We ran r2SCAN on the (010) facet of BiO3Sc (space group P2_1/c) (11.1 Å thick film) and found that its surface energy is 1.01 J/m². We ran HSE06 on the (10-11) facet of Ag2BaGa2Mg2 (space group R-3m) (11.6 Å thick film) and found that its work function is 3.35 eV.